DFT results

LDA gives rhombohedral AgCu₃Al₃(112̄0) (space group No. 160) (4.1 Å film) a calculated band gap of 0.00 eV. HSE12s predicts that the (010) surface of Bi2Te2Se (space group P21/m) (6.5 Å film) (remark: doubtful: the cell's symmetry or starting geometry may have kept it from a lower structure) has a calculated band gap of 0.89 eV. In the lab, Bi2Te2Se (R-3m) shows a band gap of 0.3 eV (n-type). r2SCAN+rVV10 predicts that orthorhombic VW₂GeSi₅(010) (space group No. 42) (6.8 Å film) has a work function of 4.50 eV. vdW-DF-cx predicts that orthorhombic Ti₆O(100) (space group No. 65) (8.8 Å film) (remark: doubtful: it includes the strain energy of another functional's geometry) has a surface energy of 2.38 J/m2. r2SCAN predicts that a neutral O interstitial in Rb2CdZn2O4 (space group C2/m) (36-atom cell) has a calculated widest gap near the Fermi level of 1.798 eV and a calculated gap between filled and empty levels of 1.798 eV. MS1 gives a neutral ruthenium antisite on the titanium site (Ru_{Ti}) in tetragonal Ti₂Ru₃IrAl₂ (space group No. 123) (32-atom cell) a density of states within about 0.4 eV of the Fermi level of 0.353 states/eV per atom. HSE06 gives monoclinic RbGeF₂Cl(010) (space group No. 11) (12.0 Å film) a calculated smallest direct gap of 4.727 eV. HSE06+D3(BJ) predicts that a tellurium-for-iodine substitution (Te_{I}) in triclinic HfBr₂I₂ (space group No. 2) (1 in 12) has a calculated widest gap near the Fermi level of 1.637 eV, a calculated gap between filled and empty levels of 1.406 eV, a net spin moment of the cell of 1 μB and a largest spin moment on one atom of 0.539 μB. MACE-MPA-0 (machine-learned potential) gives monoclinic Sc₄Te₄Se (space group No. 12) a lowest optical phonon at the zone centre (negative if imaginary) of 58.25 cm⁻¹. PBEsol+DMFT gives tetragonal TbFe₂Si₂ (space group No. 139) (remark: not the ground state) a largest lasting moment of a d shell in the paramagnet of 0.374 μB and a largest instantaneous moment of a d shell of 1.716 μB. PBEsol gives orthorhombic Nb₆Mo₅Mn(001) (space group No. 71) (20.2 Å film) a work function of 4.58 eV. r2SCAN predicts that tetragonal UCuC₂ (space group No. 129) has a density of states within about 0.2 eV of the Fermi level of 0.397 states/eV per atom, a spin polarisation near the Fermi level of 30.80 % and a largest spin moment on one atom of 1.111 μB. r2SCAN+SOC gives tetragonal Np₂Pt₂In(100) (space group No. 127) (11.4 Å film) a magnetic moment of 1.50 μB/atom. PBEsol gives monoclinic NiCu(001) (space group No. 12) (17.0 Å film) a mean distance to the nearest neighbour of 2.435 Å, a distance between the film's outermost nuclei of 15.79 Å and a shortest distance between two atoms of 2.415 Å. HSE06+D3 gives an atomically thin sheet of monoclinic Bi₂Sb₄STe₈ (space group No. 8) (2 layers) (remark: doubtful) an ionization potential of 5.18 eV. PBEsol+SOC predicts that Zn substituting for Al in Ce3AlC (space group Pm-3m) (1 in 8) (remark: doubtful) has a net spin moment of the cell of 7.166 μB. MACE-MPA-0 (machine-learned potential) predicts that InAl4P4As (space group Imm2) has an elastic Debye temperature of 417.8 K. r2SCAN predicts that orthorhombic PbCaZnS₃ (space group No. 63) has a volume of 23.4 Å³/atom. PBEsol gives a neutral missing germanium atom (v_{Ge}) in tetragonal MgNi₉Ge₂ (space group No. 123) (48-atom cell, from the pure elements) a formation energy of 3.44 eV. LDA gives monoclinic calcium aluminum silicon nitride (space group No. 4) a calculated widest gap near the Fermi level of 3.211 eV and a calculated gap between filled and empty levels of 3.211 eV. Measurements on CaAlSiN3 (orthorhombic, Cmc21) find a band gap of 4.91 eV. PET-MAD-S 1.6 (machine-learned potential) predicts that monoclinic Rb₂NbBr₂I₄ (space group No. 12) has a shear modulus (Hill average) of 6.59 GPa, a Young's modulus (Hill average) of 16.76 GPa, a Poisson's ratio (Hill average) of 0.273, a longitudinal speed of sound in a polycrystal of 2.179 km/s, a transverse speed of sound in a polycrystal of 1.218 km/s and an elastic Debye temperature of 119.3 K. MACE-MPA-0 (machine-learned potential) predicts that monoclinic Co₃Ni₂AgAl₁₅ (space group No. 8) has a formation energy of -0.17 eV/atom. r2SCAN+SOC predicts that monoclinic Ta₂Mo₂C₃ (space group No. 12) has a formation energy of -0.45 eV/atom. PBEsol predicts that a (001) film of Zr2C (about 9 Å thick, with V for the outermost Zr) has a mean distance to the nearest neighbour of 2.099 Å, a height between the outermost atoms of 6.595 Å and a distance from a replaced site to the nearest atom of the rest of the film of 1.968 Å.